Computed values

Compound; Space group; Case; Method; Remark; E_form [eV atom⁻¹]
MoTaO5; Pmma; -; rMS-RPBEl; doubtful: it includes the strain energy of another functional's geometry; -2.06
NbTaTi; P3m1; -; r2SCAN; -; 0.03
TiCr2AlC2; P63/mmc; -; PBEsol; -; -0.46
Ni2MoSi2; I4/mmm; -; WC; -; -0.41
Sn2CoPd2Au; P3m1; -; PBEsol; -; -0.25
In4NP2Sb; P3m1; ordering with P3m1 symmetry, 30% of pairs unlike; MS-PBEl; doubtful: it includes the strain energy of another functional's geometry; 0.10
In4B2P5As; P3m1; -; r2SCAN; -; 0.04
Ba3Sr3SnPb2Ge3; C2; -; GAM; -; -0.23
NbMn8Ru3; P3m1; -; PBEsol; -; -0.12
V2PdAuNi8; P-4m2; -; PBEsol; -; -0.11
Ni3PdZr3As4; Pm; -; SOGGA; -; -0.88
CoLuC2; P4/nmm; -; PBEsol; -; -0.38
TiLa2N2S2; I4/mmm; -; revTPSS; doubtful: it includes the strain energy of another functional's geometry; -1.96
BiIn2Au2; P-3m1; -; MS2; doubtful: it includes the strain energy of another functional's geometry; -0.11
C26H16O2; P2/c; -; HSE06+D3(BJ); doubtful: it includes the strain energy of another functional's geometry; -0.05
CTe2; P4_2/mnm; -; PBEsol; doubtful: it includes the strain energy of another functional's geometry; 1.32
BiTlCuCs; R3m; -; MACE-MPA-0 (machine-learned potential); -; -0.10
Sn3Ge7Pb2; Cm; -; PBEsol; -; 0.16
FeB2; Pmmn; -; r2SCAN; -; -0.10
NiMnYGe2; I-4m2; -; LDA; doubtful: it includes the strain energy of another functional's geometry; -0.57
NbHf2TaSi4; Pmmm; -; PET-OMAD-S (machine-learned potential); -; -0.43
Ge9Si2C; P3m1; -; MS-PBEl; -; 0.25
Fe2Rh5Ni; I4/mmm; -; PBEsol; -; -0.02
SrCaPtCuAl4; P1; -; PET-OMAD-S (machine-learned potential); -; -0.55
K2InBiI6; R3; -; MS2; doubtful: it includes the strain energy of another functional's geometry; -1.00
Ni4La2GeSb3; P-4m2; -; r2SCAN; -; -0.75
In2Cu2MgS5; Cc; -; MS1; doubtful: it includes the strain energy of another functional's geometry; -0.67
CoMn3Ta2; R-3m; -; SevenNet-0 (machine-learned potential); -; -0.23
AlInMn2; P4/mmm; -; r2SCAN; doubtful: the cells may differ in a second way, such as a distortion that only some of them made, so their differences needn't come from the stated change; -0.12
WHf2Si2Ge; Cmmm; -; PBEsol; doubtful: it relaxed to a cell whose proportions differ from the given one's by over 8%; -0.34
MgAl2Se4; Ima2; Ima2 order; HSE06; -; -1.10
C10H8N2; P2_1/c; -; r2SCAN+rVV10+SOC; -; 0.11